Q: What does r2SCAN + T-matrix and Boltzmann transport give for a substitutional erbium impurity at the silicon site (Er(Si)) in 4H-silicon carbide (4H polytype, quasi-cubic (k) Si site, charge -1, no free-carrier scattering, 1e20 defects/cm³, averaged over directions) (remark: this method missed its lab check on dopants that give free carriers; the defect's scattering is probably a little low)?
A: The lattice thermal conductivity at 300 K (free paths limited by boundaries to 20 nm) is 25.5 W/(m K), the lattice thermal conductivity at 300 K (free paths limited by boundaries to 100 nm) is 53.7 W/(m K) and the lattice thermal conductivity at 300 K (free paths limited by boundaries to 1000 nm) is 80.9 W/(m K).

Q: What does r2SCAN + T-matrix and Boltzmann transport give for Pt on Al's site in wurtzite AlN [P63mc] (neutral, 3 unpaired electrons, 1e20 defects/cm³, averaged over directions) (remark: this method missed its lab check; leaves out scattering by the defect's spin or reorientation)?
A: The lattice thermal conductivity at 300 K (with only the defect's mass change) is 120 W/(m K) and the lattice thermal conductivity at 300 K (with only the defect's force-constant change) is 184 W/(m K).

Task: estimate the HSE06 (partly with r2SCAN force constants) + T-matrix and Boltzmann transport result for Sb on Si's site in beta-Si3N4 [P63/m] (charge +1, no free-carrier scattering, 1e20 defects/cm³, averaged over directions) (remark: the same calculation in r2SCAN missed its lab check on dopants that give free carriers; the defect's scattering is probably a little low; may not be converged in the phonon mesh; this method makes the pure crystal's conductivity far too high).
Answer: lattice thermal conductivity at 300 K (free paths limited by boundaries to 20 nm) 17.6 W/(m K), lattice thermal conductivity at 300 K (free paths limited by boundaries to 100 nm) 31.2 W/(m K) and lattice thermal conductivity at 300 K (free paths limited by boundaries to 1000 nm) 47.1 W/(m K)

Task: estimate the PBEsol (partly with r2SCAN force constants) + T-matrix and Boltzmann transport result for a substitutional gold impurity at the gallium site (Au(Ga)) in indium gallium zinc oxide [R3m, #160] (ordered model, neutral, 1e20 defects/cm³, averaged over directions) (remark: the same calculation in r2SCAN missed its lab check; the real, disordered material conducts heat much less well).
Answer: lattice thermal conductivity at 300 K (with only the defect's mass change) 19.7 W/(m K) and lattice thermal conductivity at 300 K (with only the defect's force-constant change) 19.2 W/(m K)

Task: estimate the r2SCAN + T-matrix and Boltzmann transport result for interstitial Ni in zinc-blende GeSi [F-43m] (ordered model, neutral, 1e20 defects/cm³) (remark: this method missed its lab check; the real, disordered material conducts heat much less well; rough, as an atom is too loosely held to be harmonic).
Answer: lattice thermal conductivity at 300 K (free paths limited by boundaries to 20 nm) 8.11 W/(m K), lattice thermal conductivity at 300 K (free paths limited by boundaries to 100 nm) 17.1 W/(m K) and lattice thermal conductivity at 300 K (free paths limited by boundaries to 1000 nm) 31.3 W/(m K)

Task: estimate the PBEsol (partly with r2SCAN force constants) + T-matrix and Boltzmann transport result for an arsenic interstitial (As(i)) in sapphire (aluminum oxide) (charge +3, no free-carrier scattering, 1e20 defects/cm³) (remark: the same calculation in r2SCAN missed its lab check on dopants that give free carriers; the defect's scattering is probably a little low).
Answer: lattice thermal conductivity at 300 K (perpendicular to c) 23.8 W/(m K) and lattice thermal conductivity at 300 K (along c) 24.3 W/(m K)

Task: estimate the HSE06 (partly with r2SCAN force constants) + T-matrix and Boltzmann transport result for Zn on Sn's site in rutile SnO2 [P42/mnm] (charge -2, no free-carrier scattering, 1e20 defects/cm³, averaged over directions) (remark: the same calculation in r2SCAN missed its lab check on dopants that give free carriers; the defect's scattering is probably a little low; the change in the bonds probably reaches beyond the atoms calculated).
Answer: lattice thermal conductivity at 300 K (with only the defect's force-constant change) 34.7 W/(m K)

Task: estimate the HSE06 (partly with r2SCAN force constants) + T-matrix and Boltzmann transport result for a substitutional germanium impurity at the magnesium site (Ge(Mg)) in periclase (magnesia) (charge +2, no free-carrier scattering) (remark: the same calculation in r2SCAN missed its lab check on dopants that give free carriers; the defect's scattering is probably a little low).
Answer: lattice thermal conductivity at 300 K (1e17 defects/cm³) 54.8 W/(m K), lattice thermal conductivity at 300 K (1e18 defects/cm³) 54.7 W/(m K), lattice thermal conductivity at 300 K (1e19 defects/cm³) 53.1 W/(m K), lattice thermal conductivity at 300 K (1e20 defects/cm³) 43.1 W/(m K) and lattice thermal conductivity at 300 K (1e21 defects/cm³) 22.4 W/(m K)

Task: estimate the HSE06 (partly with r2SCAN force constants) + T-matrix and Boltzmann transport result for a substitutional fluorine impurity at the arsenic site (F(As)) in cubic aluminum arsenide (charge +2, F relaxed off the site, no free-carrier scattering, 1e20 defects/cm³) (remark: the same calculation in r2SCAN missed its lab check on dopants that give free carriers; the defect's scattering is probably a little low).
Answer: lattice thermal conductivity at 300 K (free paths limited by boundaries to 20 nm) 5.72 W/(m K), lattice thermal conductivity at 300 K (free paths limited by boundaries to 100 nm) 10.2 W/(m K) and lattice thermal conductivity at 300 K (free paths limited by boundaries to 1000 nm) 16.6 W/(m K)

Q: What does PBEsol (partly with r2SCAN force constants) + T-matrix and Boltzmann transport give for a substitutional zirconium impurity at the boron site (Zr(B)) in zinc-blende boron arsenide (charge +1, Zr relaxed off the site, no free-carrier scattering) (remark: the same calculation in r2SCAN missed its lab check on dopants that give free carriers; rough, as it's largely extrapolated to long waves; from a small supercell, whose images affect the defect strongly)?
A: The lattice thermal conductivity at 300 K (1e21 defects/cm³) is 34.0 W/(m K).

Q: What does HSE06 (partly with r2SCAN force constants) + T-matrix and Boltzmann transport give for Sb on B's site in zinc-blende BP [F-43m] (neutral) (remark: the same calculation in r2SCAN missed its lab check; rough, as it's largely extrapolated to long waves; rough, as its electronic state depends on the k-points)?
A: The lattice thermal conductivity at 300 K (1e21 defects/cm³) is 33.0 W/(m K).

Q: What does r2SCAN + T-matrix and Boltzmann transport give for interstitial Cu in zinc-blende AlP [F-43m] (charge +1, no free-carrier scattering) (remark: this method missed its lab check on dopants that give free carriers; the defect's scattering is probably a little low)?
A: The lattice thermal conductivity at 300 K (1e17 defects/cm³) is 105 W/(m K), the lattice thermal conductivity at 300 K (1e18 defects/cm³) is 101 W/(m K), the lattice thermal conductivity at 300 K (1e19 defects/cm³) is 85.0 W/(m K), the lattice thermal conductivity at 300 K (1e20 defects/cm³) is 48.1 W/(m K) and the lattice thermal conductivity at 300 K (1e21 defects/cm³) is 17.8 W/(m K).

Q: What does PBEsol (partly with r2SCAN force constants) + T-matrix and Boltzmann transport give for a substitutional boron impurity at the phosphorus site (B(P)) in zinc-blende gallium(III) phosphide [F-43m, #216] (charge -2, no free-carrier scattering) (remark: the same calculation in r2SCAN missed its lab check on dopants that give free carriers; the defect's scattering is probably a little low)?
A: The lattice thermal conductivity at 300 K (1e17 defects/cm³) is 96.9 W/(m K), the lattice thermal conductivity at 300 K (1e18 defects/cm³) is 96.5 W/(m K), the lattice thermal conductivity at 300 K (1e19 defects/cm³) is 93.1 W/(m K), the lattice thermal conductivity at 300 K (1e20 defects/cm³) is 73.2 W/(m K) and the lattice thermal conductivity at 300 K (1e21 defects/cm³) is 38.1 W/(m K).

Q: What does HSE06 (partly with r2SCAN force constants) + T-matrix and Boltzmann transport give for a substitutional boron impurity at the arsenic site (B(As)) in zinc-blende gallium(III) arsenide (charge -2, no free-carrier scattering) (remark: the same calculation in r2SCAN missed its lab check on dopants that give free carriers; the defect's scattering is probably a little low)?
A: The lattice thermal conductivity at 300 K (1e17 defects/cm³) is 46.2 W/(m K), the lattice thermal conductivity at 300 K (1e18 defects/cm³) is 45.9 W/(m K), the lattice thermal conductivity at 300 K (1e19 defects/cm³) is 44.0 W/(m K), the lattice thermal conductivity at 300 K (1e20 defects/cm³) is 34.2 W/(m K) and the lattice thermal conductivity at 300 K (1e21 defects/cm³) is 17.6 W/(m K).

Q: What does r2SCAN + Boltzmann transport (3- and 4-phonon and isotope scattering) give for alpha-gallium(III) oxide (averaged over directions) (remark: not checked against measurements)?
A: The lattice thermal conductivity at 300 K (free paths limited by boundaries to 20 nm) is 5.99 W/(m K), the lattice thermal conductivity at 300 K (free paths limited by boundaries to 100 nm) is 9.34 W/(m K) and the lattice thermal conductivity at 300 K (free paths limited by boundaries to 1000 nm) is 13.8 W/(m K).

Q: What does HSE06 (partly with r2SCAN force constants) + T-matrix and Boltzmann transport give for a nickel interstitial (Ni(i)) in monoclinic hafnia [P21/c, #14] (charge +2, no free-carrier scattering, 1e20 defects/cm³, axes a < b < c) (remark: the same calculation in r2SCAN missed its lab check on dopants that give free carriers; the defect's scattering is probably a little low; the host's anharmonic force constants fit less well than usual)?
A: The lattice thermal conductivity at 300 K (along a) is 11.7 W/(m K), the lattice thermal conductivity at 300 K (along b) is 12.4 W/(m K) and the lattice thermal conductivity at 300 K (perpendicular to a and b) is 9.93 W/(m K).